Compound	Space group	Case	Method	Remark	Result
Ba3Si2Sr	Pmc2_1, no. 26	free holes	r2SCAN + SOC	The undoped crystal's own electrons and holes change the coefficient by 10 μV/K or more up to 10¹⁹ per cm³ at 600 K and up to 10²⁰ at 900 K, and the second set's often at heavier doping and lower temperature too. Those values, of which some even have their sign reversed, hang on the gap, and on giving electrons and holes the same relaxation time. r2SCAN usually makes a gap too narrow. HSE06 gives these bands a gap of 0.60 eV	maximum PF/τ at 300 K 7.2 ×10¹⁰ W/(m K² s); maximum PF/τ at 600 K 19 ×10¹⁰ W/(m K² s); maximum PF/τ at 900 K 28 ×10¹⁰ W/(m K² s)
Cs3Ge2H4	C2/c, no. 15	-	r2SCAN+rVV10	-	calculated E_gap 0.14 eV
Ta2Ir2AlSb	I-42d	193Ir Mössbauer spectrum	r²SCAN	-	ΔEQ(Ir) -2.82 mm/s; Ir-site Vzz -16.5 ×10²¹ V/m²; EFG asymmetry parameter η at the Ir site 0.82
CrFeRu2	Amm2	-	r2SCAN + SOC	-	orbital magnetic moment of chromium with spins along [0 1 −0.13] 0.006 Bohr magnetons; orbital magnetic moment of iron with spins along [0 1 −0.13] 0.065 Bohr magnetons; Cr orbital moment for magnetization along the a axis -0.001 Bohr magnetons; Fe orbital moment for magnetization along the a axis 0.064 Bohr magnetons
Bi2CeK3Se6	C2/m, no. 12	-	r2SCAN+rVV10 shifted to the HSE06 gap	-	RI (λ = 589 nm, ⊥ ab plane) 2.40; index of refraction along b at a wavelength of 589 nm 2.62; refractive index along the a axis at 589 nm 2.62
WMn3B4	Pm	-	r2SCAN + SOC	-	orbital magnetic moment of tungsten with spins along [−0.83 0 1] 0.012 Bohr magnetons
BaGe4Pt4	I4/m, no. 87	-	r²SCAN	-	Pt-site Vzz 20.2 ×10²¹ V/m²; EFG asymmetry parameter η at the Pt site 0.20
Sb2Se3	P2_1/m, no. 11	electrons in the conduction band	HSE06 + SOC	-	maximum PF/τ at 900 K 40 ×10¹⁰ W/(m K² s)
CsCl-type CdSm	Pm-3m, no. 221	-	r²SCAN	-	ΔHf -0.38 eV atom⁻¹
ThNBr	P4/nmm	-	GW (G0W0@r2SCAN)	-	calculated direct band gap 4.12 eV; calculated band gap including spin-orbit coupling 3.86 eV; calculated lowest direct bandgap including spin-orbit interaction 4.00 eV
YPtIn2	Cmcm	-	r²SCAN	-	Pt-site Vzz 10.9 ×10²¹ V/m²; EFG asymmetry parameter η at the Pt site 0.03
α-TiNBr	Pmmn	Nb on Ti's site, in equilibrium with the phases into which the crystal would decompose	r2SCAN+rVV10 with HSE06 band edges	further charges may be stable	defect formation energy E^f for a mid-gap Fermi level -0.63 eV